Q: What does PET-OMat-S+D3(BJ) (machine-learned potential) give for InSbS₃ (Cmc2₁, No. 36) (-1.2% axial strain in the [010] direction)?
A: The elastic strain energy is 0.461 meV/atom and the stress along the uniaxial loading direction (positive for tension) is -0.539 GPa.

Q: What does rVV10 give for the tin titanium selenide Sn₂TiSe₆ (R3̄, No. 148) (remark: doubtful: it relaxed to a cell whose proportions differ from the given one's by over 8%)?
A: The cell volume per atom is 25.6 Å³ per atom.

Q: What does PBEsol give for Hf₆Al₃CN₂ (C2/m, No. 12) (remark: without LO-TO splitting)?
A: The highest optical phonon frequency at Γ is 645 cm⁻¹.

Task: estimate the PBE0-1/3+SOC result for Mg₂SeTe (I4̄2d, No. 122) ((001) in-plane biaxial strain of -1.2%).
Answer: calculated VBM–CBM gap 4.26 eV